Calculated properties

Compound  Space group  Case  Method  Remark  Result
monoclinic HfO2  P2_1/c  substitutional calcium on the hafnium site neighboring substitutional tantalum on the hafnium site, in its lowest form at each charge  DFT (r2SCAN)  not checked against measurements  relaxation volume for q = -2, E_F at the VBM 7.8 Å³; relaxation volume (charge state -2, electron reservoir at the CBM) 6.0 Å³
wurtzite GaN  P63mc  Mn on Ga's site next to P on N's site, in its lowest form at each charge  DFT (r2SCAN)  not checked against measurements  relaxation volume for q = +1, E_F at the VBM 12.7 Å³; relaxation volume (charge state +1, electron reservoir at the CBM) 18.4 Å³; change in formation energy per unit tensile biaxial strain in the (001) plane for charge state +1 with the Fermi level at the valence band maximum -330 meV/%; minimum ∂E_form/∂ε over orientations, uniaxial tension along [100] with lateral relaxation, charge state +1, Fermi level at E_v -155 meV/%; max. dE_f/dε over orientations (uniaxial stress ∥ [100], tensile ε > 0, q = +1, E_F = E_VBM) -90 meV/%
HfSiO4  I4_1/amd  substitutional aluminum on the silicon site neighboring a hydrogen interstitial defect, in its lowest form at each charge  DD-r²SCAN  the pair may not be bound; not checked against measurements  relaxation volume for q = -2, E_F at the VBM 8.7 Å³; relaxation volume (charge state -2, electron reservoir at the CBM) 1.0 Å³; change in formation energy per unit tensile biaxial strain in the (001) plane for charge state -2 with the Fermi level at the valence band maximum -33 meV/%; minimum ∂E_form/∂ε over orientations, uniaxial tension along [100] with lateral relaxation, charge state -2, Fermi level at E_v -29 meV/%; max. dE_f/dε over orientations (uniaxial stress ∥ [100], tensile ε > 0, q = -2, E_F = E_VBM) -3 meV/%
alpha-Al2O3  -  substitutional indium on the aluminum site, in its lowest form at each charge  hybrid DFT (HSE06)  not checked against measurements  relaxation volume in charge state 0 10.2 Å³; dE_f/dε for biaxial strain in the (001) plane, tension positive, q = 0 -288 meV/%; strain coefficient of the formation energy for uniaxial stress along [100], tension positive, charge state q = 0 -101 meV/%
3C-SiC  F-43m  vanadium (V, which isn't a vacancy) on Si's site, in its lowest form at each charge  hybrid DFT (HSE06)  not checked against measurements  relaxation volume for q = +1, E_F at the VBM 1.7 Å³; relaxation volume (charge state +1, electron reservoir at the CBM) 1.3 Å³; change in formation energy per unit tensile biaxial strain in the (001) plane for charge state +1 with the Fermi level at the valence band maximum -33 meV/%; first derivative of the defect formation energy with respect to tensile strain, [110] uniaxial stress, q = +1, Fermi level pinned at the top of the valence band -18 meV/%